Compound & Case & Functional & Remark & Result \\
\hline
gaseous AlHFCl & name: chlorofluorohydridoaluminium & B2GP-PLYP-D3(BJ)//ωB97X-D3(BJ) & - & vertical ionization energy 12.24 eV; adiabatic ionization energy 11.41 eV \\
gaseous GeH3F & name: fluorogermane & r2SCAN-D4//ωB97X-D3(BJ) & this method's mean absolute error is over its lab check's limit & vertical ionization energy 12.01 eV \\
gaseous BH3(AsH3) & name: (arsine)trihydridoboron & B2GP-PLYP-D3(BJ)//ωB97X-D3(BJ) & not checked against measurements & vertical ionization energy 11.12 eV; adiabatic ionization energy 9.48 eV; adiabatic electron affinity (the anion is in loosely held pieces) 0.36 eV; anion vertical detachment energy (the anion is in loosely held pieces) 2.60 eV \\
gaseous IrH(CO)3 & name: tricarbonylhydridoiridium & r2SCAN-D4//ωB97X-D3(BJ) & not checked against measurements & vertical ionization energy 8.77 eV; adiabatic ionization energy 8.77 eV; vertical electron affinity 1.37 eV; adiabatic electron affinity 1.63 eV; anion vertical detachment energy 1.62 eV \\
gaseous Sr(O2CH) & name: (formato)strontium & r2SCAN-D4//ωB97X-D3(BJ) & not checked against measurements & vertical ionization energy 5.20 eV; adiabatic ionization energy 5.08 eV; vertical electron affinity 0.66 eV; adiabatic electron affinity 0.69 eV; anion vertical detachment energy 0.76 eV \\
gaseous BaCl2 & name: barium dichloride & B2GP-PLYP-D3(BJ)//ωB97X-D3(BJ) & not checked against measurements & vertical ionization energy 9.83 eV; adiabatic ionization energy 8.88 eV; vertical electron affinity 0.85 eV; adiabatic electron affinity 0.96 eV; anion vertical detachment energy 1.00 eV \\
gaseous AlH2(NCO) & name: dihydrido(isocyanato)aluminium & ωB97M-V//ωB97X-D3(BJ) & not checked against measurements & vertical ionization energy 10.75 eV; adiabatic ionization energy 10.53 eV; vertical electron affinity 0.14 eV; adiabatic electron affinity 0.57 eV; anion vertical detachment energy 1.44 eV \\
gaseous VH2 & name: vanadium dihydride & CCSD(T)//ωB97X-D3(BJ) & not checked against measurements & vertical ionization energy 8.24 eV; adiabatic ionization energy (the cation is rearranged) 6.88 eV; vertical electron affinity 0.65 eV; adiabatic electron affinity 0.71 eV; anion vertical detachment energy 0.97 eV \\
gaseous HNO & name: nitroxyl & r2SCAN-D4//ωB97X-D3(BJ) & not checked against measurements & vertical ionization energy 10.32 eV; adiabatic ionization energy 9.97 eV; adiabatic electron affinity 0.59 eV; anion vertical detachment energy 1.00 eV \\
gaseous MoCl(OH) & name: chloro(hydroxo)molybdenum & B2GP-PLYP-D3(BJ)//ωB97X-D3(BJ) & not checked against measurements & vertical ionization energy 8.26 eV; adiabatic ionization energy 7.80 eV; adiabatic electron affinity 1.46 eV; anion vertical detachment energy 1.95 eV \\
gaseous SiCl(OMe)2 & name: chlorodimethoxosilicon & CCSD(T)//ωB97X-D3(BJ) & not checked against measurements & vertical ionization energy 8.15 eV; adiabatic ionization energy 6.63 eV; vertical electron affinity 1.00 eV; adiabatic electron affinity 2.06 eV; anion vertical detachment energy 3.03 eV \\
gaseous Si(nPr)Cl3 & name: trichloro(propyl)silane & PBE0-D3(BJ)//ωB97X-D3(BJ) & not checked against measurements & vertical ionization energy 10.62 eV; adiabatic ionization energy 9.84 eV; anion vertical detachment energy 2.54 eV \\
gaseous [InI3]2 & name: indium triiodide dimer & PBE0-D3(BJ)//ωB97X-D3(BJ) & not checked against measurements & vertical ionization energy 8.73 eV; adiabatic ionization energy (the cation is rearranged) 8.28 eV; adiabatic electron affinity 2.76 eV \\
gaseous RuCp(CO) & name: carbonyl(cyclopentadienyl)ruthenium & CCSD(T)//ωB97X-D3(BJ) & not checked against measurements & vertical ionization energy 6.54 eV; adiabatic ionization energy 6.37 eV; vertical electron affinity 1.04 eV; adiabatic electron affinity 1.29 eV; anion vertical detachment energy 1.52 eV \\
gaseous Si(GeH3)(OMe)3 & name: (germyl)trimethoxysilane & PBE0-D3(BJ)//ωB97X-D3(BJ) & not checked against measurements & vertical ionization energy 9.37 eV; adiabatic ionization energy 8.37 eV \\
gaseous Ru(OH)4 & name: tetrahydroxoruthenium & B2GP-PLYP-D3(BJ)//ωB97X-D3(BJ) & not checked against measurements & vertical ionization energy 8.90 eV; adiabatic ionization energy 8.45 eV; adiabatic electron affinity 2.49 eV; anion vertical detachment energy 3.01 eV \\
gaseous Ge(SiCl3)Cl3 & name: trichloro(trichlorosilyl)germane & r2SCAN-D4//ωB97X-D3(BJ) & this method's mean absolute error is over its lab check's limit & vertical ionization energy 10.19 eV \\
gaseous TaClBr & name: bromochlorotantalum & PBE0-D3(BJ)//ωB97X-D3(BJ) & not checked against measurements; a ground state's spin is unsure & vertical ionization energy 8.02 eV; adiabatic ionization energy 7.67 eV; vertical electron affinity 1.35 eV; adiabatic electron affinity 1.37 eV; anion vertical detachment energy 1.43 eV \\
gaseous GaH3(PMe3) & name: trihydrido(trimethylphosphine)gallium & B2GP-PLYP-D3(BJ)//ωB97X-D3(BJ) & not checked against measurements & vertical ionization energy 9.45 eV; adiabatic ionization energy (the cation is in loosely held pieces) 7.45 eV \\
gaseous Ge(NH2)2 & name: diamidogermanium & PBE0-D3(BJ)//ωB97X-D3(BJ) & not checked against measurements & vertical ionization energy 9.03 eV; adiabatic ionization energy 8.54 eV \\
gaseous MoOClBr & name: bromochlorooxomolybdenum & ωB97M-V//ωB97X-D3(BJ) & not checked against measurements & vertical ionization energy 9.53 eV; adiabatic ionization energy 9.24 eV; vertical electron affinity 2.13 eV; adiabatic electron affinity 2.25 eV; anion vertical detachment energy 2.32 eV \\
gaseous SiI(NMe2)3 & name: tris(dimethylamino)iodosilane & ωB97M-V//ωB97X-D3(BJ) & not checked against measurements & vertical ionization energy 8.21 eV; adiabatic ionization energy 7.68 eV \\
gaseous NiCl2(NHMe2) & name: dichloro(dimethylamine)nickel & B2GP-PLYP-D3(BJ)//ωB97X-D3(BJ) & not checked against measurements & vertical ionization energy 9.93 eV; vertical electron affinity 2.26 eV; adiabatic electron affinity 2.35 eV; anion vertical detachment energy 2.50 eV \\
gaseous TiCl(NH2)3 & name: triamidochlorotitanium & ωB97M-V//ωB97X-D3(BJ) & not checked against measurements & vertical ionization energy 9.71 eV; adiabatic ionization energy 8.69 eV; vertical electron affinity 0.04 eV; adiabatic electron affinity 0.97 eV; anion vertical detachment energy 1.57 eV \\
gaseous Si(OH)(OMe)2 & name: hydroxodimethoxosilicon & ωB97M-V//ωB97X-D3(BJ) & not checked against measurements & vertical ionization energy 7.69 eV; adiabatic ionization energy 6.14 eV; vertical electron affinity 0.64 eV; adiabatic electron affinity 1.53 eV; anion vertical detachment energy 2.47 eV \\
gaseous SnMe2Cl2 & name: dichlorodimethyltin & PBE0-D3(BJ)//ωB97X-D3(BJ) & not checked against measurements & vertical ionization energy 10.09 eV; adiabatic ionization energy 9.61 eV; adiabatic electron affinity 1.14 eV; anion vertical detachment energy 2.79 eV \\
gaseous Se2 & name: diselenium & CCSD(T)//ωB97X-D3(BJ) & not checked against measurements & vertical ionization energy 8.73 eV; adiabatic ionization energy 8.77 eV; vertical electron affinity 1.74 eV; anion vertical detachment energy 1.98 eV \\
gaseous GaMe(OMe)2 & name: dimethoxo(methyl)gallium & B2GP-PLYP-D3(BJ)//ωB97X-D3(BJ) & not checked against measurements & vertical ionization energy 9.96 eV; adiabatic ionization energy (the cation is rearranged) 8.53 eV; adiabatic electron affinity 0.24 eV; anion vertical detachment energy 1.38 eV \\
gaseous ZnMe & name: methylzinc & r2SCAN-D4//ωB97X-D3(BJ) & not checked against measurements & vertical ionization energy 7.52 eV; adiabatic ionization energy 7.44 eV; vertical electron affinity 0.66 eV; adiabatic electron affinity 0.73 eV; anion vertical detachment energy 0.77 eV \\
gaseous WI3 & name: tungsten triiodide & B2GP-PLYP-D3(BJ)//ωB97X-D3(BJ) & not checked against measurements & vertical ionization energy 7.41 eV; adiabatic electron affinity 2.21 eV \\
gaseous MoF2Cl4 & name: tetrachlorodifluoromolybdenum & B2GP-PLYP-D3(BJ)//ωB97X-D3(BJ) & not checked against measurements; spin-contaminated & vertical ionization energy 11.42 eV \\
gaseous Al(NCO) & name: (isocyanato)aluminium & r2SCAN-D4//ωB97X-D3(BJ) & not checked against measurements & vertical ionization energy 9.05 eV; adiabatic ionization energy 8.84 eV \\